Simulation summary

(CH3)3CNH2 adsorbed on the (0001) face of ruthenium with an existing adlayer of 1.9 EtCp/nm², surface cell area 1.59 nm² by optB88-vdW//rev-vdW-DF2 (remark: the same calculation in rev-vdW-DF2 missed its lab check on clean surfaces; the clean surface's cell may differ in width) => change in adsorption energy relative to the clean surface (positive = weaker binding) 0.22 eV
H2 on the (110) surface of molybdenum precovered with 2.7 CH2CHCH2 species per nm², surface cell area 1.12 nm² by optB88-vdW//rev-vdW-DF2 (remark: the same calculation in rev-vdW-DF2 missed its lab check on clean surfaces; it may split as it lands) => change in adsorption energy relative to the clean surface (positive = weaker binding) 0.00 eV
atomic H adsorbed on Al/Ni-terminated NiAl(110) precovered with 3.7 (Cp) per nm², 1.64 nm² cell by optB88-vdW//rev-vdW-DF2 (remark: the same calculation in rev-vdW-DF2 missed its lab check on clean surfaces; the clean surface's cell may differ in width) => change in adsorption energy relative to the clean surface (positive = weaker binding) 0.03 eV
O2 adsorbed on Rh(111) precovered with 6.0 Cl per nm², 1.01 nm² cell by r2SCAN+rVV10//rev-vdW-DF2 (remark: the same calculation in rev-vdW-DF2 missed its lab check on clean surfaces; an adsorbed state may be short-lived; the slab's lower magnetic state isn't used) => change in adsorption energy relative to the clean surface (positive = weaker binding) 0.54 eV
Ir(MeCp)(chd) adsorbed on Ir(111) precovered with 5.6 NH per nm², 1.61 nm² cell, chd: 1,3-cyclohexadiene by r2SCAN+rVV10//rev-vdW-DF2 (remark: the same calculation in rev-vdW-DF2 missed its lab check on clean surfaces; the layer has a lower arrangement that the search missed; the search may have missed a lower arrangement of the layer; it binds differently on the clean surface) => change in adsorption energy relative to the clean surface (positive = weaker binding) 0.36 eV
adsorbed N atom on the Si-terminated CoSi2(111) surface precovered with 5.4 SiCl/nm², surface cell area 1.12 nm² by rev-vdW-DF2 (remark: this method missed its lab check on clean surfaces; the surface itself rearranges) => change in adsorption energy relative to the clean surface (positive = weaker binding) 0.44 eV